Simulation summary

PBEsol + defect scattering theory gives Cl replacing Al in LiAl₃ (Pm-3m) (remark: not checked against measurements) a residual resistivity increase per at.% of defects, dilute limit of 11.8 μΩ cm per at.%.
r²SCAN+rVV10 predicts that O incorporated on the Sb sublattice (OSb) in AlSb (F$\bar{4}$3m) has an unpaired electron count at charge +1 of 0.0, an unpaired electron count at charge 0 of 1, an unpaired electron count at charge -1 of 0.0 and a μ_O in the PAW sphere at defect charge state q = 0 of 0.04 Bohr magnetons.
r²SCAN with HSE06 band edges gives Fe incorporated on the Ba sublattice (FeBa) in rhombohedral BaTiO$_{3}$ (remark: less sure for a partly filled d or f shell; the host's gap is unsure; this method missed its lab check) a (+2/+1) level relative to the valence band maximum of 1.37 eV, a (+2/+1) level's depth below the conduction band minimum of 2.59 eV, a (+1/0) level relative to the valence band maximum of 2.43 eV and a donor ionization energy (+1/0) of 1.53 eV.
r²SCAN+rVV10//rev-vdW-DF2 gives the reaction cyclo[CCCHCHCH]* → CHCHCHCC* on Mo/N-terminated β-Mo2N(001) (remark: not checked against measurements) a reaction energy for separately adsorbed reactants and products of -0.08 eV.
r²SCAN+rVV10 predicts that co-substituted layered hexagonal GaN (no buckling allowed) with Be at a cation fraction of 4.17% and O at an anion fraction of 4.17% (relaxed lattice parameters and positions (zero stress), one Ga$_{46}$Be$_{2}$N$_{46}$O$_{2}$ SQS, no configurational averaging) has an effective coordination number of gallium of 3.5, an average bond length of Ga of 1.929 Å, an effective coordination number of beryllium of 3.0, an average bond length of Be of 1.711 Å, an effective coordination number of nitrogen of 3.4 and an average bond length of N of 1.917 Å.
PBEsol on HSE06 geometries gives N on O's site with added H (charge 0; 2.4 Å into the amorphous In3GaZn2O8 from the interface; nearest its centre are H at 0.5 Å, N at 0.5 Å and Zn at 2.1 Å) in a stack of amorphous HfO$_{2}$ film on amorphous In$_{3}$GaZn$_{2}$O$_{8}$ (remark: atoms' shifts narrowly missed their lab check; one small model of the interface; a lower structure may be missing) an initial-state shift in the 2p binding energy of one zinc atom caused by the defect centered 3.7 Å away of 0.12 eV, an initial-state shift in the 2p binding energy of one gallium atom caused by the defect centered 4.0 Å away of 0.01 eV and an initial-state shift in the 1s binding energy of one oxygen atom caused by the defect centered 4.0 Å away of 0.01 eV.
PBE0-D3(BJ)/SMD//B3LYP-D4 gives SiH(SiH$_{3}$)$_{2}$-SiH$_{3}$ + HF + AcOH (aqueous Si–Si cleavage, Si cluster model) (associative route in 1 M pre-associated etchant with 3 extra explicit solvent waters) (remark: this method missed its lab check; the change with temperature is unreliable) a log10 of the pseudo-first-order Eyring rate constant per bond in s⁻¹ at 80 °C and 1 mol/L preassociated etchant of -7.9.
DFT-r2SCAN predicts that a Ga atom (bonded to 4 O at 1.80 to 1.91 Å) in InGaZnO$_{4}$ (amorphous) (undefected host, quenched structure no. 8) (remark: such values missed their lab check; a learned potential made the glass; the sign means little, as η is near 1) has a NQCC C_Q for Ga-71 of -16.3 MHz and a quadrupole asymmetry parameter η of 0.96.